First-principles data

FeNi2W (P4/mmm), Mn dopant on a Fe site, 12.5% Mn doping / r²SCAN / density of states within about 0.4 eV of the Fermi level: 0.741 states/eV per atom
Ga7AlN5As3 (P3m1), Pb substituting for Ga (next to 1 N), 1 in 14 / LDA / density of states within about 0.4 eV of the Fermi level: 0.095 states/eV per atom
Ni7AgB4 (Amm2), dopants on mutually distant sites / PBEsol / density of states within about 0.4 eV of the Fermi level: 0.568 states/eV per atom / interaction energy of the pair (negative for attraction): -0.230 eV
hexagonal ZrO (P-62m), La substituting for Zr (6-fold site), 1 in 18 / r²SCAN / density of states within about 0.4 eV of the Fermi level: 0.156 states/eV per atom
Ca2Pt3InAl4 (P-4m2), neutral Ca self-interstitial, cell size N_atoms = 30 / HSE06 / density of states within about 0.4 eV of the Fermi level: 0.376 states/eV per atom
Cu6SnO8 (Fm-3m), neutral Cu-site vacancy, cell size N_atoms = 30 / LDA / density of states within about 0.4 eV of the Fermi level: 0.418 states/eV per atom
Mn9SiGe2 (P-3m1) / r2SCAN+rVV10 / density of states within about 0.4 eV of the Fermi level: 0.746 states/eV per atom / spin polarisation near the Fermi level: -28.58 % / largest spin moment on one atom: 3.157 μB / energy of mixing from Mn3Ge and Mn3Si in the Pm-3m structure: 7.675 meV/atom
T′-La2CuO4, Eu dopant on a La site, sublattice concentration 1/10 / PBEsol / density of states within about 0.4 eV of the Fermi level: 0.357 states/eV per atom / spin polarisation near the Fermi level: 51.24 % / net spin moment of the cell: 5.735 μB / largest spin moment on one atom: 5.888 μB
Zr2Pd4ZnAl (P-3m1), neutral Zn-site vacancy, cell size N_atoms = 72 / PBEsol / density of states within about 0.4 eV of the Fermi level: 0.570 states/eV per atom
SrAu4Zn6 (P-6m2) / HISS / density of states within about 0.4 eV of the Fermi level: 0.315 states/eV per atom
Ta6PtSn (Pm-3), neutral Pt-on-Sn antisite, 32-atom cell / r²SCAN / density of states within about 0.4 eV of the Fermi level: 0.937 states/eV per atom
NiSi (Pmmn), Au dopant on a Si site, sublattice concentration 1/16 / optB88-vdW / density of states within about 0.4 eV of the Fermi level: 0.234 states/eV per atom
YPd5Si (P4/mmm), Ni dopant on a Pd site (12-fold site), sublattice concentration 1/20 / AM05 / density of states within about 0.4 eV of the Fermi level: 0.203 states/eV per atom
Mg2ZrPt3 (P4/mmm), neutral Pt-site vacancy (next to 8 Mg and 4 Pt), cell size N_atoms = 24 / HSE06 / density of states within about 0.4 eV of the Fermi level: 0.406 states/eV per atom
Hf2TiNbSi8 (Pm), neutral Si-site vacancy (site 4 of 8), cell size N_atoms = 24 / PBEsol / density of states within about 0.4 eV of the Fermi level: 0.302 states/eV per atom
Hf3Ti2C2N3 (R-3m), neutral Ti-on-Hf antisite (next to 6 N), 40-atom cell / GAM / density of states within about 0.4 eV of the Fermi level: 0.319 states/eV per atom
MnRuIr4 (P2/m) / PBEsol / density of states within about 0.4 eV of the Fermi level: 0.939 states/eV per atom / spin polarisation near the Fermi level: 6.97 % / largest spin moment on one atom: 1.733 μB / energy of mixing from MnIr5 and MnRu5 in the P2/m structure: -24.16 meV/atom
La6ZnBi2 (P-62m), Al dopant on a Zn site, 16.7% Al doping / LDA (remark: doubtful: the cells may differ in a second way, such as a distortion that only some of them made, so their differences needn't come from the stated change) / density of states within about 0.4 eV of the Fermi level: 1.221 states/eV per atom
ScZr12Zn3 (P4/mmm) / r²SCAN / density of states within about 0.4 eV of the Fermi level: 1.001 states/eV per atom
Ta3Si5C8 (P3m1), Ge dopant on a C site (site 3 of 8), 3.12% Ge doping / r²SCAN / density of states within about 0.4 eV of the Fermi level: 0.269 states/eV per atom
Mg5Ag5Zn2 (C2/m) / r2SCAN+SOC / density of states within about 0.4 eV of the Fermi level: 0.292 states/eV per atom
Li2IrSi3 (P6_3/mmc), neutral N interstitial, cell size N_atoms = 36 / MS-PBEl / density of states within about 0.4 eV of the Fermi level: 0.260 states/eV per atom
PtNi3Si5 (P3m1), Ga substituting for Si (site 5 of 5), 1 in 20 / MGGAC / density of states within about 0.4 eV of the Fermi level: 0.279 states/eV per atom
Rh6B2Sn3Bi2 (P-62m), Fe dopant on a Rh site, sublattice concentration 1/12 / LDA / density of states within about 0.4 eV of the Fermi level: 0.455 states/eV per atom